{"formula": "a-SiO2 with a free-OH surface coverage of 1.4 groups/nm²", "case": "etch step (*O)3Si(OH) + HF(g) + HF(g) → (*O)2SiF(OH) + *OH + HF(g) (HF breaking the Si-O back bond, with a second HF as the proton's relay), scission of the 1.66 Å bond at the Si with starting Si-O bonds of 1.62, 1.64, 1.64 and 1.66 Å, in-plane cell area 1.45 nm²", "xc": "HSE06-D3(BJ)//r²SCAN+rVV10", "remark": "r2SCAN+rVV10 missed its lab check on barriers; a higher saddle may lie on the way; one patch of a glass that a learned potential made; one site of one small amorphous model; other bonds change too; the surface is metastable, as it has a lower form", "ΔE‡ relative to the adsorbed reactants [eV]": 1.49, "E(TS) − E(separated reactants) [eV]": 0.27, "ΔE‡_rev (adsorbed products → TS) [eV]": 2.95}
{"formula": "Si(111), with one H on each top Si atom", "case": "etch step (*Si)SiH2F + HF(g) → *SiH + SiH2F2(g) (HF breaking the last Si-Si back bond), 1.15 nm² cell", "xc": "ωB97M-V//r²SCAN+rVV10", "remark": "r2SCAN+rVV10 missed its lab check on barriers", "intrinsic barrier from the adsorbed state [eV]": 1.56, "energy of the transition state relative to the isolated reactants [eV]": 1.27, "barrier for the reverse step, starting from the adsorbed products [eV]": 2.71}
{"formula": "Si0.5Ge0.5(100)-(2×1), with one H on each dimer atom", "case": "reaction Ge-H* + SiH3Me → Ge-SiH2Me* + H2 (SiH3Me = methylsilane), 1.22 nm² cell", "xc": "ωB97M-V//r²SCAN+rVV10", "remark": "r2SCAN+rVV10 missed its lab check on barriers; one random arrangement of the alloy", "transition-state energy relative to the adsorbed state [eV]": 2.29, "apparent barrier (transition state vs. separated reactants) [eV]": 1.95}
{"formula": "a-Si3N4 (NH2 areal density = 4.3 nm⁻², NH areal density = 4.3 nm⁻²)", "case": "etch step (*N)3Si(OH) + H2O(g) → (*N)2Si(OH)2 + *NH (H2O breaking the Si-N back bond, with a neighbouring group of the surface as the proton's relay), Si center, neighbors before reaction O (1.65 Å), N (1.74 Å), N (1.75 Å) and N (1.77 Å), scission of the 1.75 Å bond, 1.16 nm² cell", "xc": "RPBE//r²SCAN+rVV10", "remark": "r2SCAN+rVV10 missed its lab check on barriers; its edge-sharing tetrahedra may be unusually reactive; one patch of a glass that a learned potential made; one site of one small amorphous model; the surface is metastable, as it has a lower form", "ΔE‡ relative to the adsorbed reactants [eV]": 2.36, "E(TS) − E(separated reactants) [eV]": 2.20, "energy barrier for the reverse reaction [eV]": 2.18}